Li4TeO5 [I4/m], bands: hse06, direction: fastest, kelvin: 600, field: 100, length: 50 / ensemble Monte Carlo (on r²SCAN's valleys corrected by HSE06) / peak electron drift velocity at 600 K 1.13 10⁷ cm/s / field E at which electron vd reaches 90% of v_max at 600 K 1400 kV/cm / relative decrease in electron velocity between the peak-velocity field and twice that field at 600 K 13 % / electron drift velocity vd (E = 100 kV/cm, T = 600 K) 0.12 10⁷ cm/s / average electron energy at 100 kV/cm and 600 K 0.084 eV / electron ⟨v⟩ over the first 50 nm travelled at F = 100 kV/cm and T = 600 K 0.12 10⁷ cm/s
BeSiP₂ [I4̄2d], bands: hse06, direction: fastest, kelvin: 600, field: 100, length: 50 / ensemble Monte Carlo (on r²SCAN's valleys corrected by HSE06) / peak electron drift velocity at 600 K 0.96 10⁷ cm/s / field E at which electron vd reaches 90% of v_max at 600 K 93 kV/cm / relative decrease in electron velocity between the peak-velocity field and twice that field at 600 K 8 % / electron drift velocity vd (E = 100 kV/cm, T = 600 K) 0.89 10⁷ cm/s / average electron energy at 100 kV/cm and 600 K 0.158 eV / electron ⟨v⟩ over the first 50 nm travelled at F = 100 kV/cm and T = 600 K 0.90 10⁷ cm/s
Mg₄ZnO₅ [I4/m], bands: hse06, direction: fastest, kelvin: 600, field: 100, length: 50 / ensemble Monte Carlo (on r²SCAN's valleys corrected by HSE06) (remark: still rising where the simulation ends) / peak electron drift velocity at 600 K 1.96 10⁷ cm/s
NiAs-type MgS, bands: hse06, direction: fastest, kelvin: 600, field: 100, length: 50 / ensemble Monte Carlo (on r²SCAN's valleys corrected by HSE06) (remark: with couplings borrowed from higher states) / peak electron drift velocity at 600 K 0.98 10⁷ cm/s / field E at which electron vd reaches 90% of v_max at 600 K 340 kV/cm / relative decrease in electron velocity between the peak-velocity field and twice that field at 600 K 20 % / electron drift velocity vd (E = 100 kV/cm, T = 600 K) 0.34 10⁷ cm/s / average electron energy at 100 kV/cm and 600 K 0.118 eV / electron ⟨v⟩ over the first 50 nm travelled at F = 100 kV/cm and T = 600 K 0.33 10⁷ cm/s
CdSiP₂ chalcopyrite, bands: hse06, direction: fastest, kelvin: 600, field: 100, length: 50 / ensemble Monte Carlo (on r²SCAN's valleys corrected by HSE06) / peak electron drift velocity at 600 K 0.75 10⁷ cm/s / field E at which electron vd reaches 90% of v_max at 600 K 43 kV/cm / relative decrease in electron velocity between the peak-velocity field and twice that field at 600 K 11 % / electron drift velocity vd (E = 100 kV/cm, T = 600 K) 0.72 10⁷ cm/s / average electron energy at 100 kV/cm and 600 K 0.330 eV / electron ⟨v⟩ over the first 50 nm travelled at F = 100 kV/cm and T = 600 K 1.03 10⁷ cm/s
Zn₃(PO₄)₂ [C2], bands: hse06, direction: fastest, kelvin: 600, field: 100, length: 50, deformation: 1.33 / ensemble Monte Carlo (on r²SCAN's valleys corrected by HSE06, with an input set by hand) (remark: with an input chosen by hand) / peak electron drift velocity at 600 K 1.44 10⁷ cm/s / field E at which electron vd reaches 90% of v_max at 600 K 850 kV/cm / electron drift velocity vd (E = 100 kV/cm, T = 600 K) 0.19 10⁷ cm/s / average electron energy at 100 kV/cm and 600 K 0.083 eV / electron ⟨v⟩ over the first 50 nm travelled at F = 100 kV/cm and T = 600 K 0.18 10⁷ cm/s / electron drift mobility in the field direction from Monte Carlo simulation at 600 K 19 cm²/Vs
MgZn₄O₅ [Imm2], bands: hse06, direction: fastest, kelvin: 600, field: 100, length: 50 / ensemble Monte Carlo (on r²SCAN's valleys corrected by HSE06) / peak electron drift velocity at 600 K 2.20 10⁷ cm/s / field E at which electron vd reaches 90% of v_max at 600 K 290 kV/cm / electron drift velocity vd (E = 100 kV/cm, T = 600 K) 0.81 10⁷ cm/s / average electron energy at 100 kV/cm and 600 K 0.096 eV / electron ⟨v⟩ over the first 50 nm travelled at F = 100 kV/cm and T = 600 K 0.76 10⁷ cm/s / electron drift mobility in the field direction from Monte Carlo simulation at 600 K 95 cm²/Vs